HSE06 predicts that Cu2MgBaP2 (P-3m1) (remark: without LO-TO splitting) has a highest zone-center phonon frequency of 269 cm⁻¹.

r2SCAN gives Ni6BSn2 (Fm-3m) a formation energy of -0.19 eV per atom.